- Sc4O4S3 (Amm2): r2SCAN+rVV10 magnetization M 0.00 μB/atom
- Fe3B4 (Immm): r2SCAN magnetization M 0.00 μB/atom
- Sr3Ag4Si4 (Immm): r2SCAN magnetization M 0.00 μB/atom
- K4Nb2O7 (C2/m): r2SCAN0 magnetization M 0.00 μB/atom